With HISS, we obtain for one excess H2O in molecular or dissociated (2 OH) form in a-InGaZnO₄ with its density lowered to 5.24 g/cm³ (at a site beside a void where it rests at charge 0 as two hydroxyls, with O bonded to Zn at 1.99 Å, Zn at 2.04 Å, In at 2.25 Å, and O bonded to Zn at 2.02 Å, In at 2.18 Å) (remark: a learned potential made the glass; not checked against measurements, and a related check on crystals missed; one site in one model) an energy as two hydroxyls less that as the whole molecule of -0.12 eV.